wurtzite GaN (P63mc), B on Ga's site next to Mg on Ga's site, charge 0, spin 1/2, about C1 symmetry, nucleus: Ga with 4 N at 1.93 to 1.96 Å, 3.5 Å from the atom with the most spin
functional: HSE06
e²qQ/h for ⁶⁹Ga: 3.89 MHz
η_EFG: 0.59
net spin within the atom's Voronoi cell: -0.002 electrons
site-projected net spin of s character (PAW sphere): -0.001 electrons
local p-channel spin population (PAW-sphere projection): -0.001 electrons